Calculated properties

| Crystal | Symmetry | Case | Theory | Remark | Energy above its best site as an adatom on the terrace [eV] |
|---|---|---|---|---|---|
| elemental ruthenium | P6₃/mmc, hexagonal | Sn solute atom at the (0001) surface, unreconstructed vicinal (011̄9) surface, close-packed A-type step (square microfacet), alternating A and B steps, average terrace width 10.5 Å, one Sn per 8.1 Å of step length, Sn adatom at an fcc hollow site on the terrace | PBEsol | not checked against measurements; on a coarse k-mesh | 0.10 |